Computed values

Crystal, Symmetry, Theory, Result
Cr7Fe2In2S16, Pm, r2SCAN, density 3.91 g/cc; ΔE vs. competing phases 8 meV/atom
AlB2BiO6, R-3, DD-r2SCANH with spin-orbit coupling, computed bandgap energy 5.54 eV
LaLuO8Ta2, C2, HSE06, computed bandgap energy 5.67 eV
As7Rh12, P-6, PBE, heat of formation -0.39 eV per atom